DFT results

scandium trialuminide (Pm-3m), substrate-free layer, 1.89 nm thick, parallel to the (111) plane, 8 atomic layers, with 3.5 N atoms/nm² adsorbed in an ordered layer on the top face by r2SCAN => density of states at the Fermi level (per atom of the conductor) 0.318 states/(eV atom)
molybdenum (Im-3m), Al randomly substituted for Mo, 3.0 per 100 lattice sites by PBEsol => density of states at the Fermi level 0.55 states/(eV atom)